First-principles data

Mn3Ge in P6_3/mmc, #194, pressurized to 12 GPa; DFT-PBEsol; change in volume: -4.960 %
ZrHgCu2S2Te2 in C2, #5; PET-OMat-S (machine-learned potential); energy of formation: -0.4 eV per atom